DFT results

Task: estimate the TASK result for CuRhSnSe4 (Imma).
Answer: calculated min. direct gap 0.703 eV